DFT results

When an O atom (bonded to 3 Ga; 2.10 Å from the defect) at an O vacancy holding one H (charge -1; as H on metal; the missing O was bonded to 3 Ga; nearest metals Ga at 1.7 Å, Ga at 1.7 Å, Ga at 1.7 Å, Ga at 3.5 Å and Ga at 3.7 Å) in In-Ga-Zn oxide (amorphous, 1:4:1 metal atomic ratio) is calculated with DFT-r2SCAN (remark: such values missed their lab check; a learned potential made the glass; metals trap two of the electrons, and in HSE06 such forms are almost never as stable as charge +1), the ¹⁷O quadrupole coupling C_Q (eQV_zz/h) is 6.26 MHz and the EFG asymmetry parameter η is 0.47.
When an O atom (bonded to 3 In and 1 Ga; 3.81 Å from the defect) at an O vacancy holding one H (charge +1; as H on metal; the missing O was bonded to 1 In and 2 Ga; nearest metals Ga at 1.7 Å, In at 2.0 Å, Ga at 2.6 Å, Ga at 3.3 Å and In at 3.4 Å) in amorphous indium gallium oxide with an atomic In:Ga ratio of 1:2 is calculated with LAK on r²SCAN geometries (remark: such values missed their lab check; a learned potential made the glass), the ¹⁷O quadrupole coupling C_Q (eQV_zz/h) is 1.95 MHz.
When an O atom (bonded to 2 Ga and 1 Zn; 3.01 Å from the defect) at an O vacancy holding one H (charge -1; as H on metal; the missing O was bonded to 3 Ga; nearest metals Ga at 1.5 Å, Ga at 1.5 Å, Ga at 1.8 Å, Ga at 3.3 Å and Ga at 3.5 Å) in amorphous gallium zinc oxide with an atomic Ga:Zn ratio of 5:1 is calculated with DFT-r2SCAN (remark: such values missed their lab check; a learned potential made the glass; metals trap two of the electrons), the ¹⁷O quadrupole coupling C_Q (eQV_zz/h) is 5.59 MHz and the EFG asymmetry parameter η is 0.43.
We ran HSE06 on r²SCAN geometries on an O atom (bonded to 1 Ga and 2 Zn; 3.27 Å from the defect) at an O vacancy (charge 0; the missing O was bonded to 2 Ga and 1 Zn; nearest metals Zn at 1.4 Å, Ga at 1.7 Å, Ga at 3.0 Å, Ga at 3.1 Å and Ga at 3.4 Å) in amorphous gallium zinc oxide with an atomic Ga:Zn ratio of 1:1 (remark: such values missed their lab check; a learned potential made the glass) and found that its ¹⁷O quadrupole coupling C_Q (eQV_zz/h) is 5.13 MHz.
We ran HSE06 on r²SCAN geometries on an O atom (bonded to 2 In and 1 Zn; to 3 In and 1 Zn without the defect; 2.78 Å from the defect) at an O vacancy (charge +2; the missing O was bonded to 1 In and 3 Zn; nearest metals Zn at 1.8 Å, Zn at 2.0 Å, In at 2.7 Å, Zn at 2.7 Å and In at 3.3 Å) in amorphous In-Zn oxide (In:Zn = 2:1) (remark: such values missed their lab check; a learned potential made the glass) and found that its ¹⁷O quadrupole coupling C_Q (eQV_zz/h) is -2.60 MHz.
When an O atom (bonded to 1 In, 1 Ga and 1 Zn; to 1 In, 2 Ga and 1 Zn without the defect; 3.03 Å from the defect) at an O vacancy (charge +2; the missing O was bonded to 1 In, 2 Ga and 1 Zn; nearest metals In at 2.0 Å, Ga at 2.0 Å, Zn at 2.2 Å, Ga at 2.4 Å and Ga at 3.4 Å) in In-Ga-Zn oxide (amorphous, 2:3:1 metal atomic ratio) is calculated with DFT-r2SCAN (remark: such values missed their lab check; a learned potential made the glass; includes a lasting rearrangement of the glass), the ¹⁷O quadrupole coupling C_Q (eQV_zz/h) is 3.91 MHz and the EFG asymmetry parameter η is 0.81.
We ran DFT-r2SCAN on an O atom (bonded to 3 Ga; 3.30 Å from the defect) at an O vacancy holding one H (charge +1; as H on metal; the missing O was bonded to 1 In and 2 Ga; nearest metals Ga at 2.0 Å, In at 2.1 Å, Ga at 3.0 Å, Ga at 3.1 Å and Ga at 3.6 Å) in amorphous indium gallium oxide with an atomic In:Ga ratio of 1:5 (remark: such values missed their lab check; a learned potential made the glass) and found that its ¹⁷O quadrupole coupling C_Q (eQV_zz/h) is 5.99 MHz and its EFG asymmetry parameter η is 0.56.
When an O atom (bonded to 2 Ga and 1 Zn; 3.80 Å from the defect) at an O vacancy with two H 3.4 and 5.8 Å away (charge +2; as one H on metal and a hydroxyl; the missing O was bonded to 2 Ga and 1 Zn; the metals nearest to the vacant site are Ga at 1.7 Å, Ga at 2.0 Å, Zn at 2.2 Å, Ga at 3.3 Å and Zn at 3.4 Å) in amorphous gallium zinc oxide with an atomic Ga:Zn ratio of 2:1 is calculated with DFT-r2SCAN (remark: such values missed their lab check; a learned potential made the glass; includes a lasting rearrangement of the glass), the ¹⁷O quadrupole coupling C_Q (eQV_zz/h) is 5.69 MHz and the EFG asymmetry parameter η is 0.17.
We ran LAK on r²SCAN geometries on an O atom (bonded to 1 Ga and 3 Zn; 3.94 Å from the defect) at interstitial H (charge +1; as a hydroxyl; nearest metals Zn at 2.2 Å, Ga at 2.5 Å, Zn at 2.5 Å, Zn at 2.9 Å and Ga at 3.0 Å) in amorphous gallium zinc oxide with an atomic Ga:Zn ratio of 1:2 (remark: such values missed their lab check; a learned potential made the glass; the sign means little, as η is near 1) and found that its ¹⁷O quadrupole coupling C_Q (eQV_zz/h) is -2.42 MHz.
We ran LAK on r²SCAN geometries on an O atom (bonded to 4 In at 2.11 to 2.28 Å) in amorphous indium gallium oxide with an atomic In:Ga ratio of 2:1 (quenched structure 6, no defects) (remark: such values missed their lab check; a learned potential made the glass; the sign means little, as η is near 1) and found that its ¹⁷O quadrupole coupling C_Q (eQV_zz/h) is 1.89 MHz.
When an O atom (bonded to 3 In and 1 Zn; 2.89 Å from the defect) at interstitial H (charge -1; as H on metal; nearest metals In at 1.8 Å, Ga at 2.4 Å, Ga at 2.9 Å, In at 2.9 Å and Zn at 3.0 Å) in In-Ga-Zn oxide (amorphous, 3:2:1 metal atomic ratio) is calculated with HSE06 on r²SCAN geometries (remark: such values missed their lab check; a learned potential made the glass; usually not the lowest form at this charge), the ¹⁷O quadrupole coupling C_Q (eQV_zz/h) is 4.53 MHz.
We ran HSE06 on r²SCAN geometries on an O atom (bonded to 1 In and 3 Zn; to 4 Zn without the defect; 2.99 Å from the defect) at an O vacancy holding one H (charge -1; as H on metal; the missing O was bonded to 1 Ga and 3 Zn; nearest metals Ga at 1.8 Å, Zn at 1.9 Å, Zn at 2.5 Å, Zn at 2.9 Å and Zn at 3.3 Å) in In-Ga-Zn oxide (amorphous, 2:1:3 metal atomic ratio) (remark: such values missed their lab check; a learned potential made the glass; it may ionize in a larger cell; metals trap two of the electrons, and in HSE06 such forms are almost never as stable as charge +1) and found that its ¹⁷O quadrupole coupling C_Q (eQV_zz/h) is -2.82 MHz.
We ran LAK on r²SCAN geometries on an O atom (bonded to 3 In and 1 Zn; 2.71 Å from the defect) at an O vacancy with one H 4.2 Å away (charge +1; as H on metal; the missing O was bonded to 3 In and 1 Zn; the metals nearest to the vacant site are In at 2.0 Å, In at 2.3 Å, In at 2.5 Å, Zn at 2.6 Å and Zn at 2.6 Å) in amorphous indium zinc oxide with an atomic In:Zn ratio of 1:1 (remark: such values missed their lab check; a learned potential made the glass) and found that its ¹⁷O quadrupole coupling C_Q (eQV_zz/h) is 3.00 MHz.
We ran DFT-r2SCAN on an O atom (bonded to 3 Ga; 2.92 Å from the defect) at an O vacancy (charge +2; the missing O was bonded to 3 Ga; nearest metals Ga at 1.4 Å, Ga at 2.0 Å, Ga at 2.3 Å, Ga at 2.7 Å and Ga at 3.3 Å) in a-Ga2O3 (remark: such values missed their lab check; a learned potential made the glass) and found that its ¹⁷O quadrupole coupling C_Q (eQV_zz/h) is 5.21 MHz and its EFG asymmetry parameter η is 0.25.